Calculated properties

zinc-blende SiGe [F-43m], +1.5% uniaxial strain along [110] / Tersoff (force field) / energy relative to the unstrained cell: 2.169 meV/atom / uniaxial stress, positive in tension: 2.183 GPa
Al5PAs2Sb2 [Imm2] / PET-OMat-S (machine-learned potential) / formation energy: -0.35 eV/atom
LiTa3O8 [Cm] / optB86b-vdW (remark: doubtful: it includes the strain energy of another functional's geometry) / formation energy: -2.90 eV/atom
Mo2BGa [P6_3/mmc] / r²SCAN / density: 8.364 g/cm³ / mean distance to the nearest neighbour: 2.296 Å / lattice constant a: 3.136 Å / lattice constant c: 12.70 Å / mean distance from the Ga site to its 6 nearest neighbours: 2.688 Å
KSrRhF6 [P312] / HSE06 (remark: doubtful) / mean electron effective mass: 3.93 m_e
MgPb3Ga4O10 [P1] / SevenNet-0 (machine-learned potential) / lowest optical phonon at the zone centre (negative if imaginary): 41.75 cm⁻¹
CeIrPt [Imma] / LDA / density of states within about 0.2 eV of the Fermi level: 1.515 states/eV per atom
Ag2Te [P212121] / PBEsol / highest zone-centre vibration of the computed cell: 169.3 cm⁻¹